Simulation summary

| formula | symmetry | case | theory | remark | result |
|---|---|---|---|---|---|
| TiO2:Al,F (rutile, 1 Al_Ti + 1 F_O in 8 f.u.) | - | film orientation: (110), in-plane lattice: clamped to SnO2, space group: P1, configuration: lowest in energy found | r2SCAN+rVV10 | not checked against measurements | strain-induced energy change ΔE from the zero-stress state 304.2 meV per formula unit; average in-plane stress σ_avg (> 0 for tension) 18.0 GPa; in-plane epitaxial strain applied through basal lattice constant a (positive for tension) 3.86 %; in-plane strain ε_∥ applied via c (> 0 for tension) 8.76 % |
| amorphous SiO2 on amorphous InGaZnO4 (model 2) | - | In atom (bonded to 6 O at 2.06 to 2.42 Å; 0.1 Å into the amorphous InGaZnO4 from the interface) in a stack | HSE06 | one small model of the interface | q_In (IAO, ground state) 1.26 e |
| otherwise H-terminated Si(001)-2×1 | - | band of the antisymmetric Ge-Si stretch of Si bonded to two Cl and two Ge (one mode per cell) at the reacting site after the step SiCl2(g) → SiCl2* (at the two atoms of one dimer (bare Ge and bare Ge)), cell area 2.4 nm² | rev-vdW-DF2 | the product may have lower forms | d_avg of the bonds involved in the stretching mode 2.355 Å |
| the reaction NbBr5(g) + 13/2 SiH2I2(g) → NbSi2(s) + 5/4 SiBr4(g) + 13/4 SiI4(g) + 13/2 H2(g) | - | - | ωB97M(2) with measured sublimation enthalpies and rev-vdW-DF2's formation energy of the solid | the same calculation in ωB97M-V missed its lab check | enthalpy of reaction at 298 K -2.85 eV |
| a free-standing (100) film of 6 cation layers cut from rutile (P42/mnm) TiO2 | - | 2×2 cell, with 8 H2O taken up on each face per 54 Å² cell | LDA on r2SCAN+rVV10 geometries | not checked against measurements; these methods wrongly put other TiO2 phases below rutile | E − E(bulk P42/mnm rutile + free H2O) at 0 K -495.9 meV per cation |
| freestanding (11-20)-oriented film of wurtzite AlN (P63mc, 10 cation layers thick) | - | after adsorption of 1 HCl per 27 Å² on each of the two surfaces | r2SCAN+rVV10 | not checked against measurements | avg. bond length of surface Cl (bound to 1 cation) 2.15 Å; mean Bader charge on surface chlorine atoms coordinated to 1 cation -0.82 e; mean d(M–N_3c) at the surface 1.79 Å; mean QTAIM charge of surface N with 3 nearest-neighbour cations -2.31 e; average bond length of surface NH bridging 3 metal atoms 1.88 Å; average Bader charge of surface NH bonded to 3 cations -1.63 e |
| wurtzite polymorph of Al0.75Sc0.25N with As substituting for 2.08 of every 100 anions | - | cell and ions relaxed to zero stress, single Al36Sc12N47As SQS cell | r²SCAN | - | static k value perpendicular to the c-axis at fixed strain 9.34; static dielectric constant parallel to c at constant strain, ε_∥^S 12.47 |
| Dy2O3 | Ia-3 | Al in an interstitial position (Al(i)) | HSE06 | a lower state may be missing; the host's gap may be too narrow; this method missed its lab check; 4f levels left out | (-1/0) level relative to the valence band maximum 5.18 eV; (-1/0) level's depth below the conduction band minimum 0.29 eV |
| Ru adatom on a free-standing 1H-MoSe2 monolayer containing a single top-layer Se vacancy | - | adsorption site on approach from below | r2SCAN+rVV10 | - | Q_B(Ru) 0.24 e; Hirshfeld moment on Ru 1.35 μ_B; net spin moment 2 μ_B; nearest-neighbor Ru–Se distance 2.35 Å; nearest-neighbor Ru–Mo distance 2.69 Å |
| 2H-WS2 (P63/mmc) with Cl on 1% of the S sites (3.7×10²⁰ cm⁻³) | - | bulk layered crystal, periodic array of neutral dopants, at the undoped r2SCAN+rVV10 lattice, no spin-orbit coupling | TASK on r2SCAN+rVV10 geometries | not checked against measurements; its carriers are neither clearly free nor bound; the conduction band edge is ill-defined | doping-induced shift of the lowest sublevel of the split conduction band edge (majority spin) -0.135 eV; spectral weight of the lowest level arising from conduction-band-edge splitting in the majority-spin channel 48 %; dopant-induced energy shift of the second-lowest level arising from conduction-band-edge splitting in the majority-spin channel 0.030 eV; spectral weight of the second-lowest level into which the conduction band edge splits (majority spin) 44 % |
| bixbyite In2O3 | Ia-3 | Zn on In's site next to interstitial H, charge +1, spin 1/2, on the In site with 6 O at a mean 2.19 Å, about C1 symmetry, nucleus: In with 6 O at 2.12 to 2.27 Å, 2.27 Å from the atom with the most spin | r2SCAN on HSE06 geometries | the isotropic part lacks core polarization | A_iso(¹¹⁵In) -49.4 MHz; axial component of the ¹¹⁵In hyperfine tensor, (A∥ − a_iso)/2 -2.13 MHz |
| wurtzite GaN with Y on 16.7% of the cation sites | - | (0001) film at +1% biaxial strain, one quasi-random Ga40Y8N48 cell | r2SCAN+rVV10 | not checked against measurements | c-axis longitudinal acoustic velocity with piezoelectric stiffening 7.06 km/s |
| SiO2 in a low-density amorphous state | - | one CO2 molecule, static geometry at the minimum-energy site of one simulation cell, centre 3 Å from the closest atom of the guest-free glass, closest contact C···O = 3.01 Å | r2SCAN+rVV10 | the glass is a bond-switching model | total Bader charge of the molecule -0.01 e; longest intramolecular bond length 1.168 Å; Δr_max of the host atoms 0.05 Å; deformation energy of the glass 0.01 eV |
| amorphous InGaZnO4 of low density (5.24 g/cm³) | - | In atom (neighbours O at 2.05, 2.09, 2.13 and 2.29 Å; nearest metal Zn at 3.07 Å; 3.71 Å from the defect) with the most spin in its sphere at an O vacancy holding one H (charge 0; as H on metal; the missing O was bonded to 1 In, 1 Ga and 1 Zn; nearest metals Zn at 1.9 Å, In at 2.3 Å, Ga at 3.2 Å, In at 3.7 Å and In at 3.8 Å) | HSE06 on r2SCAN geometries | not checked against measurements; a learned potential made the glass; it may ionize in a larger cell; this method's Ga and In couplings were 30 to 70% too small in two measured radicals; the isotropic part lacks core polarization; this form is never the stable one in HSE06 | A_iso(¹¹⁵In) 3530 MHz; ¹¹⁵In HFCC (smallest-magnitude principal component) 3500 MHz; middle eigenvalue of the In-115 hyperfine matrix (ordered by magnitude) 3503 MHz; ¹¹⁵In hyperfine interaction along the principal axis of strongest coupling 3588 MHz |
| fluorinated α-Al2O3(0001), with 15.3 F per nm² | - | ligand transfer F* + Si(CH3)3(NMe2) → NMe2* + SiF(CH3)3, which hands NMe2 to a top Al atom (originally bonded to 3 O and 3 F), 1.37 nm² cell | ωB97M-V//r2SCAN+rVV10 | r2SCAN+rVV10 missed its lab check on barriers; a higher saddle may lie on the way; a surface atom is also pulled from its site | E(TS) − E(adsorbed state) 2.47 eV; transition state energy with respect to the separated reactants 1.93 eV; transition-state energy relative to the adsorbed products 0.53 eV |
| Ta | Im-3m | substrate-free layer, 0.7 nm thick, parallel to the (110) plane, slab of 3 atomic layers, ordered N adlayer (6.5 atoms/nm²) on the top surface, 300 K, transport along [001] | RPBE on rescaled r2SCAN geometries | not checked against measurements | Sharvin conductance per width G_Sh/W at a Fermi-level offset of -0.2 eV 10.2 G₀/nm; Sharvin conductance per width G_Sh/W at a Fermi-level offset of -0.1 eV 10.0 G₀/nm; Sharvin conductance per width G_Sh/W at a Fermi-level offset of +0.1 eV 10.0 G₀/nm; Sharvin conductance per width G_Sh/W at a Fermi-level offset of +0.2 eV 10.3 G₀/nm |
| Mo | Im-3m | N_i-O_i defect pair, 108-atom host supercell, solutes separated by 2.52 Å, 2 host atoms adjacent to both, 6 molybdenum atoms around N and 4 around O | r²SCAN | not checked against measurements; the interaction reaches far, so further shells and periodic images may matter | E_b (positive if bound) 0.569 eV |
| gas-phase dissociative electron attachment e⁻ + MoCl2(OMe) → MoCl(OMe) + Cl⁻ | - | - | r2SCAN-D4//ωB97X-D3(BJ) | not checked against measurements | E_th (thermochemical, 0 K) 0.71 eV |
| Ni–Mo pair (neutral atoms, isolated) | - | lowest state found, E(AB) − E(A) − E(B) | scalar-relativistic PBE0 | not checked against measurements | E_int at R = 1.2 Å 39.21 eV; E_int at R = 1.3 Å 23.42 eV; E_int at R = 1.4 Å 13.76 eV; E_int at R = 1.5 Å 7.867 eV; E_int at R = 1.6 Å 4.283 eV; E_int at R = 1.8 Å 0.849 eV |
| hydrolysis of GeH2(SiH3)–SiH3 (a cluster mimicking SiGe) at the Ge–Si bond promoted by HF(aq) | - | explicit solvation by 3 extra waters, 1 molar etchant, direct channel, not via an adduct | LC-ωPBE-D3(BJ)/SMD//B3LYP-D4 | this method missed its lab check | relative Gibbs energy of the pre-reactive complex (25 °C, separated reactants as zero) 28.7 kJ mol⁻¹; Gibbs energy of the transition state relative to the separated reactants (Si-F forms, Ge-O forms, Ge-Si breaks and H transfer, 25 °C) 190.6 kJ/mol; G(product complex) − G(separated reactants) at 25 °C 36.1 kJ mol⁻¹ |
| interstitial H near the interface of pseudomorphic Si on Si0.75Ge0.25(001) | - | 1.3 Å into the Si from interface 1, bonded to 2 Si at charge +1, bonded to 1 Si at charge -1 | HSE06 | one site in one model; a metastable level; this method missed its lab check | energy of the +1/0 transition level relative to the valence-band edge of Si0.75Ge0.25 0.70 eV; E_CBM(Si0.75Ge0.25) − ε(+1/0) 0.31 eV; +1/0 CTL with respect to the VBM of Si 0.87 eV; E_C − E_t (+1/0, Si) 0.12 eV; energy of the 0/-1 transition level relative to the valence-band edge of Si0.75Ge0.25 0.46 eV; E_CBM(Si0.75Ge0.25) − ε(0/-1) 0.54 eV |
| reaction SiH4* → SiH3* + H* on Ni-terminated δ-Ni2Si(100) (axes b < a < c) precovered with 1.9 (EtCp) per nm² | - | surface cell area 1.57 nm² | harmonic transition-state theory on RPBE//rev-vdW-DF2 | - | lg(k_rev/s⁻¹) at 300 °C, site-normalised, unit coverages 13.1; log10 of the probability of reaction per impinging gas molecule at 300 °C, provided the layer does not block it -1.9 |
| initially bare Au(100), after adsorbing 17.8 Br per nm² | - | reaction 1/2 Br2(g) → Br(surface), 1.34 nm² cell | rev-vdW-DF2//r2SCAN+rVV10 | r2SCAN+rVV10 missed its lab check; a rebuilt layer, which a real surface needn't reach | avg. reaction energy, zero to current coverage -0.60 eV; incremental reaction energy, averaged from 11.9 per nm² up to this coverage -0.30 eV |
| rutile TiO2 with 1 Si for Ti in 8 formula units | - | (101) film clamped to the lattice of RuO2, space group P-1 | r2SCAN+rVV10 | not checked against measurements | strain-induced energy change ΔE from the zero-stress state 3.6 meV per formula unit; average in-plane stress σ_avg (> 0 for tension) -1.1 GPa; in-plane epitaxial strain applied through basal lattice constant a (positive for tension) -1.61 %; in-plane strain ε_∥ applied via c (> 0 for tension) 6.33 % |
| corundum-type Ga2O3 | - | As in an interstitial position (As(i)) | r2SCAN with HSE06 band edges | a lower state may be missing; the guest may have taken a host atom's site; an unsure finite-size correction; the host's gap may be too narrow | (+3/+5) level relative to the valence band maximum 2.15 eV; (+3/+5) level's depth below the conduction band minimum 2.49 eV |
| amorphous Ru37Ta37N26 with one Ta atom replaced by Ir | - | average over sites | PBEsol on r2SCAN geometries | not checked against measurements; a learned potential made the glass; only 2 sites gave a value | substitutional energy with respect to bulk iridium and bulk tantalum 1.88 eV |
| H-covered Ge(110) with one adatom bound to each topmost Ge | - | etch step (*Ge)(*GeH)2GeH + H2(g) → (*Ge)(*GeH)GeH2 + *GeH2 (H2 breaking the Ge-Ge chain bond), 1.36 nm² surface cell | r2SCAN+rVV10 | - | Ge-H distance at the transition state (a bond that the reaction forms, shorter of two) 1.90 Å; Ge-H distance at the transition state (a bond that the reaction forms, longer of two) 2.12 Å; TS bond distance of the H–H bond cleaved in the reaction 0.85 Å; TS bond distance of the Ge–Ge bond cleaved in the reaction 3.35 Å; lower limit for the imaginary reaction-coordinate frequency of the activated complex 890 cm^-1 |
| m-HfO2 | - | Cu in an interstitial position (Cu(i)), spin-polarized, total moment 0 μB at charge state +3 and 1 μB at charge state +2 | HSE06 | the host also self-traps holes; such barriers missed their lab check, and real ones can be far lower | height of the crossing point above the initial-state minimum in the configuration coordinate diagram, hole capture at q = +2 0.05 eV; hole capture barrier from Marcus theory (initial charge state +2) 0.05 eV |
| Pt2ScSi | Cmcm | r2SCAN cell and atomic positions, with b > c > a | r2SCAN + SOC | - | ρ₀λ product along a (constant mean free path approximation) 13.1 ×10⁻¹⁶ Ω m²; product of bulk resistivity and electron mean free path for current along b, with constant mean free path 35.7 ×10⁻¹⁶ Ω m²; ρ₀λ product along c (constant mean free path approximation) 38.5 ×10⁻¹⁶ Ω m²; ratio λ/⟨σ⟩ of mean free path to direction-averaged conductivity (constant λ) 23.0 ×10⁻¹⁶ Ω m² |
| 4H-SiC | P63mc | Li on C's site, 4H polytype, quasi-cubic (k) C site, charge +3, Li relaxed off the site, like an interstitial beside a vacancy, no free-carrier scattering, averaged over directions | r2SCAN + T-matrix and Boltzmann transport | this method missed its lab check on dopants that give free carriers; the defect's scattering is probably a little low; rough, as it's largely extrapolated to long waves | phononic thermal conductivity at room temperature with 1 × 10²¹ defects per cubic centimetre 67.6 W m⁻¹ K⁻¹ |
| a-InGaZnO (In:Ga:Zn = 5:1:6) | - | O atom (bonded to 2 In and 2 Zn at 2.02 to 2.36 Å), sample 4, generated by quenching, no defect introduced | HSE06 on r2SCAN geometries | such values missed their lab check; a learned potential made the glass; the sign means little, as η is near 1 | NQCC C_Q for ¹⁷O 2.65 MHz |
| SiHSiH* on Ru(10-11) | - | - | r2SCAN+rVV10//rev-vdW-DF2 | the same calculation in rev-vdW-DF2 missed its lab check; an adsorbate has partly split | reaction energy of formation from gaseous SiH4 and gaseous H2 -5.16 eV |